Computed values

At the r2SCAN level, an interstitial H atom in Ir₄Ca₃Si₄ [I4̄3m] shows a H–host binding energy for a single guest atom of -0.15 eV, a ΔV_rel(H_i) of 2.5 Å³ and a change in total magnetic moment of the cell on adding one H atom of 0.00 Bohr magnetons.
At the r2SCAN level, an interstitial H atom in CoFe₆Si [P4/mmm] shows a H–host binding energy for a single guest atom of -0.49 eV and a ΔV_rel(H_i) of 3.4 Å³.
At the r2SCAN level, an interstitial H atom in Al₃Cu₂Tb [P6/mmm] (remark: 4f moments left out) shows a H–host binding energy for a single guest atom of -0.34 eV, a ΔV_rel(H_i) of 1.3 Å³ and a change in total magnetic moment of the cell on adding one H atom of 0.00 Bohr magnetons.
At the r2SCAN level, an interstitial H atom in Zn₃Ni₂₀B₆ [Fm3̄m] shows a H–host binding energy for a single guest atom of -0.14 eV, a ΔV_rel(H_i) of 2.4 Å³ and a change in total magnetic moment of the cell on adding one H atom of 0.00 Bohr magnetons.
At the r2SCAN level, an interstitial H atom in Mg₅Pr [P6/mmm] (remark: 4f moments left out) shows a H–host binding energy for a single guest atom of 0.32 eV, a ΔV_rel(H_i) of -1.1 Å³ and a change in total magnetic moment of the cell on adding one H atom of 0.00 Bohr magnetons.
At the r2SCAN level, an interstitial H atom in Rh₇Mg [Fm3̄m] shows a H–host binding energy for a single guest atom of 0.06 eV, a ΔV_rel(H_i) of 2.5 Å³ and a change in total magnetic moment of the cell on adding one H atom of 0.00 Bohr magnetons.
At the PBEsol level, interstitial H in YPd2Si2 [I4/mmm] shows a H–host binding energy for a single guest atom of -0.32 eV, a ΔV_rel(H_i) of 1.9 Å³ and a change in total magnetic moment of the cell on adding one H atom of 0.00 Bohr magnetons.
According to r²SCAN+rVV10, an interstitial H atom in BiIn₂Ca [P4/mmm] has a H–host binding energy for a single guest atom of -0.50 eV, a ΔV_rel(H_i) of 5.8 Å³ and a change in total magnetic moment of the cell on adding one H atom of 0.00 Bohr magnetons.